Al1 K1 Sb4 (Pnma, #62) by strained cells' levels (r2SCAN, without spin-orbit coupling) → deformation potential constant E_1 for electrons 3.8 eV
Ba3 Mo2 O9 (R-3c, #167) by strained cells' levels (r2SCAN, without spin-orbit coupling) → deformation potential constant E_1 for electrons 1.2 eV
lapieite (CuNiSbS3) by strained cells' levels (r2SCAN, without spin-orbit coupling) → deformation potential constant E_1 for electrons 1.6 eV
Cu1 In2 Li1 Te4 (I-4, #82) by strained cells' levels (r2SCAN, without spin-orbit coupling) → deformation potential constant E_1 for electrons 4.3 eV
K2 Pt1 S2 (Immm, #71), temperature: 600, bands: hse06, carriers: electrons, doping: 19 by strained cells' levels (r2SCAN, without spin-orbit coupling) → deformation potential constant E_1 for electrons 1.4 eV
In5 P3 S3 (Cm, #8), temperature: 900, bands: hse06, carriers: electrons, doping: 19 by strained cells' levels (r2SCAN, without spin-orbit coupling) → deformation potential constant E_1 for electrons 4.1 eV
As1 Bi1 Cd2 O6 (Cmc2_1, #36) by strained cells' levels (r2SCAN, without spin-orbit coupling) → deformation potential constant E_1 for electrons 2.5 eV
Ga4 Ge1 Sb2 Te1 (I-42m, #121), temperature: 600, bands: hse06, carriers: electrons, doping: 19 by strained cells' levels (r2SCAN, without spin-orbit coupling) → deformation potential constant E_1 for electrons 5.3 eV